Q: What does GGA-PBEsol give for Ba$_2$Sr$_2$P$_2$O [I4/mmm, no. 139] ((001) biaxial strain, ε$_∥$ = +2%, ε$_⊥$ = 0)?
A: The lowest zone-centre optic mode frequency (negative when imaginary) is 35.42 1/cm.

Q: What does HISS give for TiRh$_5$ [Cmmm, no. 65]?
A: The lowest zone-centre optic mode frequency (negative when imaginary) is 136.1 1/cm.